Simulation summary

Calculations on Ca₃In₂P₄ (space group Pnnm, no. 58) (temperature: 300) with Boltzmann equation in PET-MAD, on a structure that the potential relaxed and DFT didn't yield an average phonon thermal conductivity at room temperature from Boltzmann transport with an ML potential of 1.79 W/m·K, a κph at room temperature along the most thermally conductive direction, from the BTE using a machine learning potential (MLP) of 2.44 W/m·K, a smallest eigenvalue of κ_lat (ML potential, phonon BTE, T = 300 K) of 1.40 W/m·K, a highest-to-lowest directional ratio of lattice thermal conductivity κl at room temperature obtained by solving the BTE with a machine learning potential (MLP) of 1.74, a MLIP-BTE average κ_lat at room temperature with no isotope scattering of 1.80 W/m·K and a mean relative phonon linewidth at room temperature (BTE, machine-learning potential) of 2.8 %.